Simulation summary

| Compound | Case | Method | Net spin on the atom (in its Voronoi cell) [electrons] |
|---|---|---|---|
| monoclinic hafnium oxide | Sn–O complex (Sn$_{\mathrm{Hf}}$–O$_{\mathrm{i}}$), charge +1, spin 1/2, about C1 symmetry, nucleus: Sn with 7 O at 2.03 to 2.40 Å, part of the defect, 2.84 Å from the atom with the most spin | DD-PBE0 on HSE06 geometries | 0.002 |